Computed values

compound; case; functional; remark; result
neutral Sn atom interacting with a neutral I atom in vacuum; pair energy minus the sum of the isolated-atom energies, lowest state found; scalar-relativistic MP2; "not checked against measurements; less sure, as one determinant describes the pair poorly"; interaction energy at a separation of 0.8 Å 764.7 eV
an isolated pair of neutral As and Pd atoms; lowest electronic state found, relative to the separate atoms; scalar-relativistic r²SCAN; not checked against measurements; interaction energy at a separation of 2.2 Å -2.312 eV
neutral Ar atom interacting with a neutral Au atom in vacuum; pair energy minus the sum of the isolated-atom energies, lowest state found; scalar-relativistic CCSD(T); not checked against measurements; "interaction energy at a separation of 1.6 Å 12.18 eV; interaction energy at a separation of 1.8 Å 5.280 eV; interaction energy at a separation of 2 Å 2.343 eV; interaction energy at a separation of 2.2 Å 1.096 eV; interaction energy at a separation of 2.4 Å 0.543 eV; interaction energy at a separation of 2.6 Å 0.273 eV"
an isolated pair of neutral Fe and Zr atoms; lowest electronic state found, relative to the separate atoms; scalar-relativistic r²SCAN; not checked against measurements; "interaction energy at a separation of 0.25 Å 10591.2 eV; interaction energy at a separation of 0.3 Å 6957.6 eV; interaction energy at a separation of 0.35 Å 4622.4 eV; interaction energy at a separation of 0.4 Å 3212.4 eV; interaction energy at a separation of 0.45 Å 2304.4 eV; interaction energy at a separation of 0.5 Å 1681.3 eV"
neutral Ti atom interacting with a neutral Ag atom in vacuum; pair energy minus the sum of the isolated-atom energies, lowest state found; scalar-relativistic ωB97M-V; not checked against measurements; "interaction energy at a separation of 0.6 Å 994.0 eV; interaction energy at a separation of 0.7 Å 558.7 eV; interaction energy at a separation of 0.8 Å 326.2 eV; interaction energy at a separation of 0.9 Å 199.2 eV; interaction energy at a separation of 1 Å 125.8 eV; interaction energy at a separation of 1.1 Å 80.99 eV"
an isolated pair of neutral Be and Ir atoms; lowest electronic state found, relative to the separate atoms; scalar-relativistic PBE0; "not checked against measurements; lacks spin-orbit coupling, which matters here"; "interaction energy at a separation of 1.3 Å 6.112 eV; interaction energy at a separation of 1.4 Å 2.291 eV; interaction energy at a separation of 1.5 Å -0.099 eV; interaction energy at a separation of 1.6 Å -1.540 eV"
an isolated pair of neutral B and Mn atoms; lowest electronic state found, relative to the separate atoms; scalar-relativistic CCSD(T); not checked against measurements; interaction energy at a separation of 1.6 Å 0.042 eV
neutral Mo atom interacting with a neutral Tl atom in vacuum; pair energy minus the sum of the isolated-atom energies, lowest state found; scalar-relativistic LDA; not checked against measurements; "interaction energy at a separation of 0.9 Å 446.2 eV; interaction energy at a separation of 1 Å 279.0 eV"
neutral B atom interacting with a neutral As atom in vacuum; pair energy minus the sum of the isolated-atom energies, lowest state found; scalar-relativistic r²SCAN; not checked against measurements; "interaction energy at a separation of 1.4 Å 0.938 eV; interaction energy at a separation of 1.5 Å -0.989 eV; interaction energy at a separation of 1.6 Å -2.241 eV"
neutral Ru atom interacting with a neutral Rh atom in vacuum; pair energy minus the sum of the isolated-atom energies, lowest state found; scalar-relativistic MP2; not checked against measurements; "interaction energy at a separation of 0.4 Å 5477.3 eV; interaction energy at a separation of 0.45 Å 3879.4 eV; interaction energy at a separation of 0.5 Å 2842.0 eV; interaction energy at a separation of 0.6 Å 1621.2 eV; interaction energy at a separation of 0.7 Å 946.5 eV; interaction energy at a separation of 0.8 Å 543.9 eV"
an isolated pair of neutral V and In atoms; lowest electronic state found, relative to the separate atoms; scalar-relativistic Hartree-Fock; not checked against measurements; "interaction energy at a separation of 2 Å 3.965 eV; interaction energy at a separation of 2.2 Å 1.911 eV; interaction energy at a separation of 2.4 Å 0.857 eV"
neutral S atom interacting with a neutral Xe atom in vacuum; pair energy minus the sum of the isolated-atom energies, lowest state found; scalar-relativistic LDA; not checked against measurements; "interaction energy at a separation of 1.2 Å 75.47 eV; interaction energy at a separation of 1.3 Å 50.43 eV; interaction energy at a separation of 1.4 Å 33.05 eV; interaction energy at a separation of 1.5 Å 21.23 eV; interaction energy at a separation of 1.6 Å 13.30 eV; interaction energy at a separation of 1.8 Å 4.650 eV"
neutral Sc atom interacting with a neutral La atom in vacuum; pair energy minus the sum of the isolated-atom energies, lowest state found; scalar-relativistic CCSD(T); not checked against measurements; "interaction energy at a separation of 0.9 Å 263.1 eV; interaction energy at a separation of 1 Å 175.0 eV; interaction energy at a separation of 1.1 Å 115.0 eV; interaction energy at a separation of 1.2 Å 77.58 eV; interaction energy at a separation of 1.6 Å 16.18 eV; interaction energy at a separation of 1.8 Å 6.404 eV"
neutral Li atom interacting with a neutral Be atom in vacuum; pair energy minus the sum of the isolated-atom energies, lowest state found; scalar-relativistic r²SCAN; not checked against measurements; "interaction energy at a separation of 0.6 Å 33.40 eV; interaction energy at a separation of 0.7 Å 21.52 eV; interaction energy at a separation of 0.8 Å 14.88 eV; interaction energy at a separation of 0.9 Å 10.95 eV; interaction energy at a separation of 1 Å 8.441 eV; interaction energy at a separation of 1.1 Å 6.699 eV"
neutral P atom interacting with a neutral Mn atom in vacuum; pair energy minus the sum of the isolated-atom energies, lowest state found; scalar-relativistic ωB97M-V; not checked against measurements; "interaction energy at a separation of 0.5 Å 773.8 eV; interaction energy at a separation of 0.6 Å 452.8 eV; interaction energy at a separation of 0.7 Å 277.1 eV; interaction energy at a separation of 0.8 Å 166.3 eV; interaction energy at a separation of 0.9 Å 99.27 eV; interaction energy at a separation of 1 Å 60.91 eV"
neutral Sn atom interacting with a neutral Au atom in vacuum; pair energy minus the sum of the isolated-atom energies, lowest state found; scalar-relativistic Hartree-Fock; not checked against measurements; "interaction energy at a separation of 0.4 Å 8590.3 eV; interaction energy at a separation of 0.45 Å 5991.4 eV; interaction energy at a separation of 0.5 Å 4326.3 eV; interaction energy at a separation of 0.6 Å 2421.0 eV; interaction energy at a separation of 0.7 Å 1402.1 eV; interaction energy at a separation of 0.8 Å 834.5 eV"